Calculated properties

Q: What does r²SCAN give for CaGa4Zn2 [C2/m]?
A: The calculated bandgap energy is 0.00 eV.

Q: What does r²SCAN give for Ge2Sc3 [P4/mbm]?
A: The calculated bandgap energy is 0.00 eV.

Task: estimate the HSE result for B4Se7Sr [Pmn2_1].
Answer: calculated bandgap energy 3.16 eV

Q: What does HSE give for CuOSSc [P4/nmm]?
A: The calculated bandgap energy is 2.66 eV.